crystal; symmetry; case; theory; total copper spin population [electrons]; total hafnium spin population [electrons]; total oxygen spin population [electrons]; total strontium spin population [electrons]
monoclinic hafnium oxide; P21/c, monoclinic; Cu-Sr pair (Cu_{i}–Sr_{Hf}), charge 0, spin 1/2, about C1 symmetry; DD-PBE0 on HSE06 geometries; 0.62; -0.01; 0.39; 0.00